Calculated properties

[PBEsol+DMFT] Y₃Co₂Sn₃ in C2/m, No. 12, (001)-plane biaxial strain: -2.25%: largest paramagnetic-state d-shell local moment at long times = 0.147 μ_B, largest instantaneous d-shell magnetic moment = 1.388 μ_B, QP mass enhancement = 1.181
[PBEsol+DMFT] FeCo₃Ni₂ in Cmmm, No. 65: largest paramagnetic-state d-shell local moment at long times = 2.256 μ_B, largest instantaneous d-shell magnetic moment = 2.606 μ_B
[PBEsol+DMFT] O1-NiO2 in P-3m1: largest paramagnetic-state d-shell local moment at long times = 0.025 μ_B, largest instantaneous d-shell magnetic moment = 1.196 μ_B
[PBEsol+DMFT] RbNiSe₂ in C2/c, No. 15: largest paramagnetic-state d-shell local moment at long times = 0.086 μ_B, largest instantaneous d-shell magnetic moment = 1.038 μ_B, QP mass enhancement = 1.188
[PBEsol+DMFT] Ti₂Fe in I4/mmm, No. 139: largest paramagnetic-state d-shell local moment at long times = 0.230 μ_B, largest instantaneous d-shell magnetic moment = 1.676 μ_B, QP mass enhancement = 1.256
[PBEsol+DMFT] Zr₂Fe₂In in P4/mbm, No. 127: largest paramagnetic-state d-shell local moment at long times = 0.875 μ_B, largest instantaneous d-shell magnetic moment = 1.927 μ_B, QP mass enhancement = 2.019
[PBEsol+DMFT] ZrCo₂P₂ in P3̄m1, No. 164: largest paramagnetic-state d-shell local moment at long times = 0.141 μ_B, largest instantaneous d-shell magnetic moment = 1.383 μ_B, QP mass enhancement = 1.231
[PBEsol+DMFT] ordered Ta₃W₀.₅Mo₀.₅ in Pmmm, No. 47: largest paramagnetic-state d-shell local moment at long times = 0.093 μ_B, largest instantaneous d-shell magnetic moment = 1.723 μ_B, QP mass enhancement = 1.015
[PBEsol+DMFT] tetragonal molybdenum digermanide: largest paramagnetic-state d-shell local moment at long times = 0.037 μ_B, largest instantaneous d-shell magnetic moment = 1.713 μ_B, QP mass enhancement = 1.070
[PBEsol+DMFT] ScWCo in Imma, No. 74: largest paramagnetic-state d-shell local moment at long times = 0.135 μ_B, largest instantaneous d-shell magnetic moment = 1.461 μ_B, QP mass enhancement = 1.143
[PBEsol+DMFT] Ti₂Ag₃Al₃ in Pmmm, No. 47: largest paramagnetic-state d-shell local moment at long times = 0.351 μ_B, largest instantaneous d-shell magnetic moment = 1.731 μ_B, QP mass enhancement = 1.246
[PBEsol+DMFT] Hf₄Ru₅Zn in P4/mmm, No. 123, under 15 GPa: largest paramagnetic-state d-shell local moment at long times = 0.086 μ_B, largest instantaneous d-shell magnetic moment = 1.444 μ_B, QP mass enhancement = 1.084
[PBEsol+DMFT] Ru₅Co₂Ni in R3̄m, No. 166: largest paramagnetic-state d-shell local moment at long times = 1.304 μ_B, largest instantaneous d-shell magnetic moment = 1.807 μ_B, QP mass enhancement = 3.117
[PBEsol+DMFT] CsCrTe2 in R3m, at 1 GPa: largest paramagnetic-state d-shell local moment at long times = 3.363 μ_B, largest instantaneous d-shell magnetic moment = 3.562 μ_B
[PBEsol+DMFT] Ba₂NiGe₂O₇ in P4̄2₁m, No. 113: largest paramagnetic-state d-shell local moment at long times = 1.927 μ_B, largest instantaneous d-shell magnetic moment = 1.949 μ_B
[PBEsol+DMFT] Mn₃FeCo₁₂ in Im3̄m, No. 229, constrained to the Mn₃FeIr₁₂ lattice: largest paramagnetic-state d-shell local moment at long times = 3.715 μ_B, largest instantaneous d-shell magnetic moment = 3.840 μ_B
[PBEsol+DMFT] Ni₂AuZn in P4/mmm, No. 123: largest paramagnetic-state d-shell local moment at long times = 0.235 μ_B, largest instantaneous d-shell magnetic moment = 0.973 μ_B, QP mass enhancement = 1.972
[PBEsol+DMFT] NbPt₄Se₈Te₂ in P3m1, No. 156, under 2 GPa: largest paramagnetic-state d-shell local moment at long times = 0.288 μ_B, largest instantaneous d-shell magnetic moment = 1.770 μ_B, QP mass enhancement = 1.111
[PBEsol+DMFT] CrRh₄ in I4/m, No. 87: largest paramagnetic-state d-shell local moment at long times = 1.900 μ_B, largest instantaneous d-shell magnetic moment = 2.789 μ_B, QP mass enhancement = 2.166
[PBEsol+DMFT] Mo₁₅Ru in Pm3̄m, No. 221, constrained to the Ta₁₅Ru lattice: largest paramagnetic-state d-shell local moment at long times = 0.271 μ_B, largest instantaneous d-shell magnetic moment = 1.796 μ_B, QP mass enhancement = 1.164
[PBEsol+DMFT] CsRbMnCl4Br2 in I-4m2: largest paramagnetic-state d-shell local moment at long times = 3.304 μ_B, largest instantaneous d-shell magnetic moment = 3.511 μ_B
[PBEsol+DMFT] SmMnSi in P4/nmm, No. 129: largest paramagnetic-state d-shell local moment at long times = 1.877 μ_B, largest instantaneous d-shell magnetic moment = 2.601 μ_B
[PBEsol+DMFT] Ti₄CoCu in P4/mmm, No. 123, (110) biaxial strain, ε∥ = +1%, ε⊥ = 0: largest paramagnetic-state d-shell local moment at long times = 0.324 μ_B, largest instantaneous d-shell magnetic moment = 1.676 μ_B, QP mass enhancement = 1.341
[PBEsol+DMFT] Fe₂Pd₅Ni₂Si in P4/mmm, No. 123: largest paramagnetic-state d-shell local moment at long times = 2.779 μ_B, largest instantaneous d-shell magnetic moment = 2.914 μ_B